Simulation summary

A N-for-S substitution ($\mathrm{N_{S}}$) in GeSiS$_{4}$ (space group No. 82) was studied in r2SCAN with HSE06 band edges, where its photoluminescence linewidth at room temperature for recombination of a conduction-band electron with the defect in charge state 0 equals 0.50 eV.

An In-for-Cd substitution ($\mathrm{In_{Cd}}$) in BeCd$_{4}$S$_{5}$ (space group No. 82) (in the growth that favours it most) was studied in r2SCAN with HSE06 band edges (remark: further charges may be stable), where its defect formation energy at mid-gap equals -0.44 eV.

The (110) face of L21 GaHfNi$_{2}$ (top layer GaHfNi2, then GaHfNi2) was studied in r2SCAN, where its direction-averaged surface stress (tensile positive) equals 4.0 N/m.

Within r2SCAN with HSE06 band edges, a Se-for-As substitution ($\mathrm{Se_{As}}$) in Ba$_{3}$As$_{2}$P$_{4}$O$_{16}$ (space group No. 15) (in the growth that favours it most) (remark: further charges may be stable) is found to have a defect formation energy at mid-gap of 1.15 eV.